Calculated properties

[r2SCAN] Σ3 (112)[1-10] symmetric tilt grain boundary in rock-salt MgO: distance of closest approach between Mg atoms = 2.70 Å, shortest Mg–O separation = 1.99 Å, distance of closest approach between O atoms = 2.70 Å